Calculated properties

Crystal; Symmetry; System; Method; Remark; Result
tetragonal La2GaTe; P4/mmm; -; GGA-PBEsol; -; "density of states within about 0.2 eV of the Fermi energy 0.786 states/eV per atom; mean carrier speed at the Fermi energy 3.229 10⁵ m/s; isotropic shear modulus μ (Hill approximation) 17.32 GPa; VRH Young's modulus 47.16 GPa; C11 78.55 GPa; C12 77.12 GPa"
cubic SrMgZnAl; F-43m; at 1.5 GPa; GGA-PBEsol; -; "density of states within about 0.2 eV of the Fermi energy 0.332 states/eV per atom; mean carrier speed at the Fermi energy 8.592 10⁵ m/s"
tetragonal Mg2ZnN2; I4/mmm; -1.2% biaxial strain in the (100) plane; r²SCAN; -; "energy relative to the unstrained structure 4.176 meV atom⁻¹; average in-plane stress (σxx + σyy)/2 (tensile > 0) -4.565 GPa"
tetragonal Zr2PdIn; P4/mmm; -; rev-vdW-DF2; -; formation energy from the elements -0.49 eV/atom
cubic Ta3InB; Pm-3m; -; r2SCAN+SOC; -; density of states within about 0.2 eV of the Fermi energy 0.916 states/eV per atom
rhombohedral InGa5Sb6; R3; +1% biaxial strain in the (0001) plane; GGA-PBEsol; -; wavenumber of the lowest-lying optical phonon at the Brillouin zone centre (negative if imaginary) 34.97 cm⁻¹
Ti3Ta2NbW3Al3; Imm2; -; SevenNet-0 (machine-learned potential); -; atomic volume 16.5 Å³ per atom
tetragonal InNi2Ga; P4/mmm; -; vdW-DF2; without LO-TO splitting; highest-frequency Γ mode without LO–TO splitting 163 cm⁻¹
hexagonal LiBa2AgP2; P-6m2; -; PET-MAD-S 1.6 (machine-learned potential); -; bulk modulus B0 47 GPa
monoclinic InGa2NAs2; Cm; -; r²SCAN; -; formation energy from the elements -0.25 eV/atom
MgTiGa2; P4/mmm; -; GGA-PBEsol; -; formation energy from the elements -0.35 eV/atom
orthorhombic MgSnPSb; I2_12_12_1; -; GGA-PBEsol; -; formation energy from the elements -0.16 eV/atom
tetragonal AgIn4AlTe8; P-42m; -; r²SCAN; -; formation energy from the elements -0.45 eV/atom
Sr2BiBr2; I4/mmm; -; AM05; doubtful: it includes the strain energy of another functional's geometry; formation energy from the elements -1.35 eV/atom
AgCu5; P4/mmm; +0.75% uniaxial strain along [110]; WC; -; calculated E_gap 0.00 eV
cubic HfTiMoZn; F-43m; -; MS1; -; formation energy from the elements -0.15 eV/atom
trigonal Mg2CdHgTe4; P3m1; -; TASK; -; mh* (harmonic average over directions) 0.287 mₑ
WNb; P21/m; -; GGA-PBEsol; -; atomic volume 16.4 Å³ per atom
orthorhombic ZrTi3; Cmcm; -; PBEsol+DMFT; -; "maximum PM-phase persistent d-shell moment 0.183 μB; largest equal-time local magnetic moment of any d shell 1.678 μB; mass enhancement factor 1.190"
rhombohedral In4Se3S; R3m; at 0.5 GPa; rVV10; without LO-TO splitting; highest-frequency Γ mode without LO–TO splitting 249 cm⁻¹
Y6In2GaP3; C2/m; -; LDA; -; density of states within about 0.4 eV of the Fermi energy 0.516 states/eV per atom
Pt2CuAl3; P4/mmm; -; HSE06; -; "density of states within about 0.4 eV of the Fermi energy 0.237 states/eV per atom; ω_max(Γ) of the simulation cell 343.8 cm⁻¹"
rhombohedral LiGeF3; R3m; -; LDA; -; calculated E_gap 4.41 eV
GaSc3Se3Te3; Pm; -; HSE06; -; calculated E_gap 0.94 eV